Simulation summary

Compound  Symmetry  Functional  Result
Ca6PdSi2  P-62m  DFT (r2SCAN)  electrons per atom (filled shells, Pd 4d) 9.7; band centre from the Fermi level (filled shells, Pd 4d) -2.92 eV; electrons per atom (filled shells, Si 3p) 4.3; band centre from the Fermi level (filled shells, Si 3p) -1.25 eV
HfTi2Mn  #71  DFT (r2SCAN)  computed band gap 0.0 eV
CdRhF6  #148  r2SCAN with spin–orbit coupling  magnetic anisotropy constant -7.78 MJ/m³; magnetic anisotropy energy -5.3 meV per magnetic atom; spin magnetisation 0.11 T
VOF  #10  r2SCAN+U shifted to the HSE06 gap  refractive index at long wavelengths 2.26; electronic permittivity 5.09; refractive index at 589 nm 2.82; birefringence at long wavelengths 0.545; birefringence at 589 nm 1.343; onset of direct absorption at 1 per μm 2.22 eV
Zr4Co4Si7  #139  DFT (r2SCAN)  nearest neighbours (Co–Si) 2.36 Å; nearest neighbours (Si–Si) 2.37 Å; nearest neighbours (Zr–Si) 2.71 Å
La3CoGe  #11  DFT (r2SCAN)  volume 27 Å³ per atom
La2NiScSe5  #36  DFT (r2SCAN)  mean Bader charge (La) 1.83 e; mean Bader charge (Ni) 0.31 e; mean Bader charge (Sc) 1.75 e; mean Bader charge (Se) -1.14 e
ZrTiTe4  #12  r2SCAN+rVV10  wavelength (dip in reflectance) 520 nm; reflectance (dip in reflectance) 30 %